Calculated properties

With DD-PBE0 on HSE06 geometries, we obtain for the point defect N_{i} in c-boron nitride (charge +1, spin 1, about D2d symmetry, nucleus: B with 4 N at 1.53 to 1.58 Å, 2.51 Å from the atom with the most spin, mean of 4 alike) an isotropic ¹¹B hyperfine coupling a of 0.86 MHz, an axial ¹¹B hyperfine coupling b (A∥ = a + 2b) of 0.88 MHz, a quadrupole coupling eQVzz/h of ¹¹B of -0.44 MHz and a net spin on the atom (in its Voronoi cell) of 0.000 electrons.